Calculated properties

1. 2H-WTe₂ (space group P6₃/mmc), point defect Au_{W}, 1 out of 8: PBEsol theoretical energy gap between occupied and unoccupied states 0.000 eV
2. Ta₂Hf₃Ge₃ (space group P6₃/mcm), point defect Sn_{Ge}, 1 out of 12: PBEsol substitutional energy 1.17 eV
3. Rh₃Ca₂As (space group R3̄m), neutral point defect V_{Rh}, 24-atom simulation cell: r2SCAN+D3(BJ)-ATM mean density of states in a window of roughly ±0.4 eV centred on EF 0.467 states/eV per atom
4. MgRuNiGa (space group Pmmm), neutral H interstitial, 32-atom cell: HSE06 mean density of states in a window of roughly ±0.4 eV centred on EF 0.241 states/eV per atom
5. Ti₂Sr₂AsSbOF₂ (space group I4mm), point defect Cl_{O}, 1 out of 4: r2SCAN substitutional energy 4.31 eV
6. CuPt₂Mo (space group P4/mmm): PBEsol V/N 14.1 Å^3/atom
7. NbIr (space group P4/mmm), In substituting for Nb, 1 in 16: r2SCAN substitutional energy 0.97 eV
8. Ag2Ga2Se3Te (space group C2), Sb substituting for Se (site 1 of 2), 1 in 12: r2SCAN (remark: doubtful) length of lattice vector a 12.97 angstrom, b-axis lattice constant 6.005 angstrom, c-axis lattice parameter 6.157 angstrom
9. PtSnS₄ (space group P3̄m1), neutral point defect Hᵢ, 36-site supercell, all Δμ = 0 relative to the elemental phases: TM (remark: doubtful: it includes the strain energy of another functional's geometry) defect formation enthalpy ΔHf 0.89 eV
10. SnInAu (space group P6₃mc), neutral point defect V_{Sn}, 24-atom simulation cell: HISS mean density of states in a window of roughly ±0.4 eV centred on EF 0.358 states/eV per atom
11. pyrochlore Ta₂Ca₂O₇, point defect Bi_{Ta}, 1 out of 8: DD-PBE0 theoretical energy gap between occupied and unoccupied states 2.646 eV
12. Ga₄Zn₃MgBa₂ (space group P4̄m2), neutral point defect Baᵢ, 30-atom simulation cell: OFR2 mean density of states in a window of roughly ±0.4 eV centred on EF 0.433 states/eV per atom